| Crystal | Case | Functional | net spin within the atom's Voronoi cell [electrons] | s-orbital spin population in the atom's PAW sphere [electrons] | p-orbital spin population in the atom's PAW sphere [electrons] | N_d↑ − N_d↓ in the atom's PAW sphere [electrons] |
|---|---|---|---|---|---|---|
| 4H-silicon carbide | C_i center, 4H polytype, charge 0, spin 1, about Cs symmetry, nucleus: Si with 4 C at 1.85 to 1.89 Å, 5.33 Å from the atom with the most spin, mean of 4 alike | HSE06 | 0.014 | 0.003 | 0.005 | 0.001 |